Li4O8Sn3 [P4_132, No. 213]
functional: a fit to the RPA's screening (on r²SCAN's bands)
range-separation parameter μ: 1.37 Å⁻¹

La4Pb3 [I-43d]
functional: DFT (r2SCAN)
incompressibility: 47 GPa

lenaite (AgFeS2)
functional: DFT (r2SCAN)
magnetic moment per atom: 0.0 μB per atom

Ag5InMg4 [P4/mmm, No. 123]
functional: DFT (r2SCAN)
formation energy: -0.2 eV/atom

Nb2TcZr [Immm, No. 71]
functional: DFT (r2SCAN)
magnetic moment per atom: 0.0 μB per atom

(010) S2SeZn3 surface [Cc, No. 9]
functional: r²SCAN+rVV10
semilocal EA: 3.78 eV
ionization potential (semilocal DFT): 6.16 eV

BaAg2GeS4 [I-42m]
functional: HSE06+D3
formation energy: -0.9 eV/atom

Ba2O5Te [C2/c, No. 15]
functional: r²SCANh
volume: 16 A^3/atom

Co8Ir [I4/mmm]
functional: DFT (r2SCAN)
G-modulus: 104 GPa
modulus of elasticity: 268 GPa

Ag3Sn2Ge3P6 [I-43m]
functional: DFT (r2SCAN)
incompressibility: 70 GPa

Al2GeN4Zn [Pmn2_1, No. 31]
functional: DFT (r2SCAN)
theoretical energy gap: 3.5 eV

Rh8Ru [I4/mmm, No. 139]
functional: DFT (r2SCAN)
volume: 14 A^3/atom

SrCaLaBiO6 [Pc]
functional: hybrid DFT (HSE06)
theoretical energy gap: 3.8 eV

Sr7Mn4O13 [P21/c]
functional: DFT (r2SCAN)
largest atom-resolved magnetic moment: 2.94 Bohr magnetons
magnetization: 0.00 T
energy of the lowest non-ferromagnetic order relative to the ferromagnetic state: -161 meV per magnetic atom

Li2Fe3SbO8 [P63mc]
functional: r²SCAN+U
magnetic moment per atom: 0.0 μB per atom

B6Nb5 [Cmmm, No. 65], Cu at infinite dilution
functional: DFT (r2SCAN)
copper heat of solution: 1.36 eV
ΔH_sol(Cu) at saturation: 1.36 eV
misfit volume of Cu: 7.8 Å3
solution enthalpy difference (at saturation minus from the element): 0.00 eV